DFT results

HfRuRhIn (space group F4̄3m), gallium at the indium position, on 1 of 8 sublattice sites
functional: DFT (PBEsol)
density of states N(E) averaged over approximately EF ± 0.4 eV: 0.186 states/eV per atom

Zr₂Ta₂NbFe (space group C2/m)
functional: WC
density of states N(E) averaged over approximately EF ± 0.4 eV: 0.887 states/eV per atom

La2Au4GaGe3 (space group P-4m2), Si substituting for Ga, 1 in 4
functional: r2SCAN meta-GGA
unit-cell parameter a: 4.458 Å
c-axis length: 10.51 Å
average distance from the dopant site to its 4 nearest neighbors: 2.526 Å
relative change in mean atomic volume: -0.162 %

ordered Ge₃.₅Si₃.₅C (space group P1), cobalt at the silicon position (site 2 of 7), on 1 of 14 sublattice sites
functional: rev-vdW-DF2
remark: doubtful: it includes the strain energy of another functional's geometry
energy of substitution: 0.6 eV

Pt₄ZnIn₂Ga (space group Fmm2)
functional: r2SCAN meta-GGA
volume per atom: 16 Å³/atom

Ba₃SrNb₂O₉ (space group P3̄m1), lutetium at the barium position (12-fold site), on 1 of 9 sublattice sites
functional: mBEEF
remark: doubtful: it includes the strain energy of another functional's geometry
energy of substitution: 2.3 eV

rhombohedral BiFeO3 (space group R3c)
functional: r2SCAN+rVV10
largest single-site spin moment (m_max): 3.881 μB
experiment: ordered moment 3.75 μB (R3c, for Fe)

Sr2HfTiO6 (space group I4/m)
functional: DFT (PBEsol)
average ε∞: 5.252
zero-frequency electronic refractive index (directional average): 2.292
extraordinary minus ordinary refractive index: 0.018

gamma-Nb₄N₃, selenium at the nitrogen position (site 1 of 2), on 1 of 15 sublattice sites
functional: r2SCAN meta-GGA
energy of substitution: 4.1 eV

TaV₃Se₁₀ (space group Pm)
functional: DFT-LDA
remark: doubtful: it includes the strain energy of another functional's geometry
ΔEf: -0.3 eV per atom

Ca₆Sn₂O (space group Fm3̄m), manganese at the tin position, on 1 of 8 sublattice sites
functional: r2SCAN+rVV10
remark: doubtful
energy of substitution: 3.8 eV

InGaS2 (space group P63mc), sheet, 3 layers
functional: HSE06@PBE
remark: doubtful
valence band maximum below the vacuum level: 6.8 eV

Hf₂Au₃ (space group P4/nmm)
functional: r2SCAN+SOC
density of states N(E) averaged over approximately EF ± 0.2 eV: 0.284 states/eV per atom

Ag₂Zn₃Ga₂ (100) surface (space group C2/m), film 13.0 angstroms in thickness
functional: PET-OMat-S (machine-learned potential)
γ_surf: 0.7 J/m^2

La₂O₃ (0001) surface (space group R3̄c), film 10.3 angstroms in thickness
functional: MGGAC
CBM depth below vacuum: 0.4 eV
experiment: La2O3 (P-3m1): electron affinity 1.9 eV

Cr₄NiGaS₈ (space group I4̄m2)
functional: HSE06 hybrid DFT
remark: doubtful
largest single-site spin moment (m_max): 3.065 μB